Simulation summary

GGA-PBEsol run on single Ta atom adsorbed at an A-type, square-microfaceted step of Rh(111) (remark: the same calculation in r2SCAN+rVV10 missed its lab check on metal adatoms; one such structure, met by chance) finished: adsorption energy from the free atom, once it has entered or rearranged the surface = -10.193 eV